DFT results

Mo<sub>3</sub>S<sub>4</sub>Te<sub>2</sub> (space group P3m1) was studied in vdW-DF3-opt2, where its formation energy equals -0.71 eV/atom. IrSn4 (space group P3121) was studied in r2SCAN, where its formation energy equals -0.17 eV/atom. Within r2SCAN, MoLi<sub>2</sub>Ag<sub>2</sub>O<sub>4</sub> (space group C2/m) is found to have a formation energy of -1.44 eV/atom. Within r2SCAN+rVV10, HfSn<sub>3</sub>S<sub>3</sub>Se<sub>5</sub> (space group P3m1) is found to have a formation energy of -0.78 eV/atom. La4SbTe3 (space group Cmmm) was studied in HSE06, where its formation energy equals -1.77 eV/atom. BiNaCs<sub>2</sub> (space group P6<sub>3</sub>/mmc) was studied in HSE06, where its formation energy equals -0.43 eV/atom. CuSnSb (space group P3m1) was studied in HSE06 (remark: doubtful: it includes the strain energy of another functional's geometry), where its formation energy equals 0.11 eV/atom. ordered BaPd<sub>2</sub>As<sub>1.5</sub>Sb<sub>0.5</sub> (space group P-4m2) was studied in r2SCAN, where its formation energy equals -0.82 eV/atom. PtRhScMg (space group F-43m) was studied in PBEsol, where its formation energy equals -0.92 eV/atom. Fe2PtAgNi4 (space group P4/mmm) was studied in LDA, where its formation energy equals 0.05 eV/atom. Within HSE06, Mg3Sn2S2Te3 (space group R3m) is found to have a formation energy of -0.75 eV/atom. Within LAK, CuTi<sub>3</sub> (space group Pm-3m) (remark: doubtful: it includes the strain energy of another functional's geometry) is found to have a formation energy of 0.09 eV/atom. Within MACE-MPA-0 (machine-learned potential), Hg2Zn2SeTe3 (space group P-4m2) is found to have a formation energy of -0.36 eV/atom. NiPtFe (space group Amm2) was studied in TM (remark: doubtful: it includes the strain energy of another functional's geometry), where its formation energy equals -0.16 eV/atom. C4H6N6S3 (space group C2/c) was studied in r2SCAN+D3(BJ), where its formation energy equals 0.02 eV/atom. Within RPA@r2SCAN, Pt<sub>2</sub>MgSrSi<sub>2</sub> (space group P-3m1) is found to have a formation energy of -0.80 eV/atom. Within r2SCAN, rutile SnO2 (space group P42/mnm) is found to have a formation energy of -1.90 eV/atom. As measured, SnO2 (P42/mnm) has a formation enthalpy of -577.6 kJ/mol, or -1.995 eV/atom (298 K). RhFeTi<sub>4</sub> (space group P4/mmm) was studied in HSE06 (remark: doubtful: it includes the strain energy of another functional's geometry), where its formation energy equals -0.34 eV/atom. Within HSE06, CaRb<sub>2</sub>Cl<sub>2</sub>Br<sub>2</sub> (space group I4/mmm) (remark: doubtful: it includes the strain energy of another functional's geometry) is found to have a formation energy of -2.20 eV/atom. Within SCAN, HgPb<sub>2</sub>Se<sub>3</sub> (space group Immm) (remark: doubtful: it includes the strain energy of another functional's geometry) is found to have a formation energy of -0.37 eV/atom. CoMnTi<sub>4</sub> (space group Cmmm) was studied in PBEsol, where its formation energy equals -0.24 eV/atom. CuAuS (space group Cmcm) was studied in r2SCAN+D4 (remark: doubtful: it includes the strain energy of another functional's geometry), where its formation energy equals -0.16 eV/atom. Within MACE-MPA-0 (machine-learned potential), Pd2P (space group Cmc21) is found to have a formation energy of -0.42 eV/atom. Within PET-OMat-S (machine-learned potential), Al<sub>6</sub>PtCoRh<sub>4</sub> (space group P4/mmm) is found to have a formation energy of -0.97 eV/atom. Ni<sub>2</sub>CaSb<sub>2</sub> (space group I4/mmm) was studied in SevenNet-0 (machine-learned potential), where its formation energy equals -0.49 eV/atom. Ge<sub>2</sub>C<sub>3</sub> (space group Imma) was studied in r2SCAN+D3(BJ), where its formation energy equals 0.62 eV/atom. Within RPA@r2SCAN, Ti2Ta3Nb3 (space group Immm) is found to have a formation energy of 0.05 eV/atom. Pb<sub>2</sub>AgAu<sub>2</sub>Pd<sub>3</sub> (space group Amm2) was studied in HSE06 (remark: doubtful: it includes the strain energy of another functional's geometry), where its formation energy equals -0.20 eV/atom. Within HSE06, AuBa<sub>2</sub>P (space group R3m) is found to have a formation energy of -0.95 eV/atom. Bi4As2S3 (space group P-3m1) was studied in LDA, where its formation energy equals -0.30 eV/atom. Within LDA, TaNaLi<sub>2</sub>Se<sub>2</sub>S<sub>2</sub> (space group Fmm2) (remark: doubtful: it includes the strain energy of another functional's geometry) is found to have a formation energy of -1.07 eV/atom. ordered PbZr<sub>0.5</sub>Ti<sub>0.5</sub>O<sub>3</sub> (space group P4mm) was studied in LDA, where its formation energy equals -2.70 eV/atom.